Formula; Space group; Case; Method; Arrhenius barrier E_act for Cu diffusion in the ideal crystal, by MD with a DFT-corrected force field [eV]
K2Cu9S6; Amm2; element: Cu, temperature: 600, vacancies: 0; PET-MAD corrected by r²SCAN, by classical dynamics; 0.18
K2Cu5Te5; Cmcm; element: Cu, temperature: 600, vacancies: 0; PET-MAD corrected by r²SCAN+rVV10, by classical dynamics; 1.04
Rb3Cu8S6; C2/m; -; PET-MAD corrected by r²SCAN, by classical dynamics; 0.64